Task: estimate the RPBE result for Mn diffusion along the Σ11 (332)[1-10] symmetric tilt grain boundary in fcc Cu (remark: the same calculation in r2SCAN missed its lab check; may depend on the cell's width).
Answer: diffusion barrier of the Mn interstitial or interstitialcy along [11-3] 1.27 eV